DFT results

Crystal; Symmetry; Method; Energy of formation [eV per atom]
D1a MoNi4; -; DFT (PBEsol); -0.11
tetragonal ZrTi3Se8; No. 115; DFT (LDA); -1.02